We ran r2SCAN+U+rVV10 shifted to the HSE06 gap on TlAg2MoCl6 [R-3] and found that its onset of direct absorption at 1 per μm is 3.63 eV, its calculated onset above band gap is 0.14 eV, its onset of direct absorption at 10 per μm is 4.50 eV, its direct absorption at 589 nm is 0.00 per μm and its efficiency of an ideal solar cell 0.5 μm thick by direct absorption is 0.8 %.
When NaB6C6N12H30I [R-3] is calculated with r2SCAN+rVV10 shifted to the HSE06 gap, the onset of direct absorption at 1 per μm is 5.62 eV, the calculated onset above band gap is 0.27 eV, the onset of direct absorption at 10 per μm is 5.96 eV, the direct absorption at 589 nm is 0.00 per μm and the efficiency of an ideal solar cell 0.5 μm thick by direct absorption is 0.0 %.
We ran r2SCAN shifted to the HSE06 gap on MgCO3 (magnesium carbonate) [P321] and found that its onset of direct absorption at 1 per μm is 7.50 eV, its calculated onset above band gap is 0.52 eV, its onset of direct absorption at 10 per μm is 7.81 eV, its direct absorption at 589 nm is 0.00 per μm and its efficiency of an ideal solar cell 0.5 μm thick by direct absorption is 0.0 %.
When MgZn2S3 (magnesium zinc sulfide) [Cmc21] is calculated with r2SCAN shifted to the HSE06 gap, the onset of direct absorption at 1 per μm is 3.86 eV, the calculated onset above band gap is 0.03 eV, the onset of direct absorption at 10 per μm is 4.99 eV, the direct absorption at 589 nm is 0.00 per μm and the efficiency of an ideal solar cell 0.5 μm thick by direct absorption is 0.1 %.
We ran r2SCAN+U shifted to the HSE06 gap on gamagarite (Ba2FeV2O8(OH)) and found that its onset of direct absorption at 1 per μm is 3.97 eV, its calculated onset above band gap is 0.04 eV, its onset of direct absorption at 10 per μm is 4.42 eV, its direct absorption at 589 nm is 0.00 per μm and its efficiency of an ideal solar cell 0.5 μm thick by direct absorption is 0.0 %.
When FrBiCdCl6 [P312] is calculated with r2SCAN shifted to the HSE06 gap+SOC, the onset of direct absorption at 1 per μm is 3.90 eV, the calculated onset above band gap is 0.05 eV, the onset of direct absorption at 10 per μm is 3.90 eV, the direct absorption at 589 nm is 0.00 per μm and the efficiency of an ideal solar cell 0.5 μm thick by direct absorption is 0.1 %.
We ran r2SCAN shifted to the HSE06 gap on TlTa3O6(SeO3)2 [P-3m1] and found that its onset of direct absorption at 1 per μm is 4.54 eV, its calculated onset above band gap is 0.35 eV, its onset of direct absorption at 10 per μm is 4.84 eV, its direct absorption at 589 nm is 0.00 per μm and its efficiency of an ideal solar cell 0.5 μm thick by direct absorption is 0.0 %.
When K2Na3TlO4 (potassium sodium thallium oxide) [Pnnm] is calculated with r2SCAN shifted to the HSE06 gap, the onset of direct absorption at 1 per μm is 2.79 eV, the calculated onset above band gap is 0.03 eV, the onset of direct absorption at 10 per μm is 3.26 eV, the direct absorption at 589 nm is 0.00 per μm and the efficiency of an ideal solar cell 0.5 μm thick by direct absorption is 7.3 %.